{"formula": "Sn3Pb3Si2", "sg": "P3m1, trigonal", "xc": "hybrid DFT (HSE06)", "lowest optical phonon at the zone centre (negative if imaginary) [cm⁻¹]": 21.85}
{"formula": "LaSc2LuO6", "sg": "P3m1, trigonal", "xc": "MACE-MPA-0 (machine-learned potential)", "lowest optical phonon at the zone centre (negative if imaginary) [cm⁻¹]": 63.81}
{"formula": "Ge2N2O", "sg": "Cmc21, orthorhombic", "case": "+3% uniaxial strain along [010], other dimensions held", "xc": "DFT (r2SCAN)", "lowest optical phonon at the zone centre (negative if imaginary) [cm⁻¹]": 143.5, "mean electronic relative permittivity": 3.832, "long-wavelength refractive index (mean over directions)": 1.958, "observed": "Ge2N2O (phase not stated): refractive index 1.8 (film, GeO2 layer nitrided by long ammonia anneal)"}
{"formula": "Y2AlSi2", "sg": "Immm, orthorhombic", "case": "+1% biaxial strain in the (001) plane", "xc": "HISS", "lowest optical phonon at the zone centre (negative if imaginary) [cm⁻¹]": 143.6}
{"formula": "FeAuF6", "sg": "R-3", "case": "+1.6% biaxial strain in the (10-10) plane", "xc": "MACE-MPA-0 (machine-learned potential)", "lowest optical phonon at the zone centre (negative if imaginary) [cm⁻¹]": 40.80}
{"formula": "In7NP6", "sg": "R3m, rhombohedral", "xc": "SevenNet-l3i5 (machine-learned potential)", "lowest optical phonon at the zone centre (negative if imaginary) [cm⁻¹]": 32.83}
{"formula": "HfTiVSi6", "sg": "Cm, monoclinic", "xc": "DFT (PBEsol)", "lowest optical phonon at the zone centre (negative if imaginary) [cm⁻¹]": 91.75, "electron-phonon coupling constant λ": 0.574, "electrons' mean free path at 300 K [nm]": 5.036}
{"formula": "HgGeF6", "sg": "R-3, rhombohedral", "xc": "PBE0", "lowest optical phonon at the zone centre (negative if imaginary) [cm⁻¹]": 86.88}
{"formula": "TiTa2Ru5Al2", "sg": "P4/mmm", "xc": "DFT (PBEsol)", "lowest optical phonon at the zone centre (negative if imaginary) [cm⁻¹]": 57.50, "resistivity from phonons at 300 K (in the basal plane) [μΩ cm]": 9.753, "electron-phonon coupling constant λ": 0.214, "electrons' mean free path at 300 K [nm]": 20.92}
{"formula": "Ca2FeCo3Si2P2", "sg": "C2, monoclinic", "xc": "PET-MAD-S 1.6 (machine-learned potential)", "lowest optical phonon at the zone centre (negative if imaginary) [cm⁻¹]": 164.1}
{"formula": "SrNiRuGe2", "sg": "I-4m2, tetragonal", "case": "-3% biaxial strain in the (001) plane", "xc": "hybrid DFT (HSE06)", "lowest optical phonon at the zone centre (negative if imaginary) [cm⁻¹]": 133.7}
{"formula": "Ba2AuAl2", "sg": "R-3m, rhombohedral", "xc": "MACE-MPA-0 (machine-learned potential)", "lowest optical phonon at the zone centre (negative if imaginary) [cm⁻¹]": 30.82}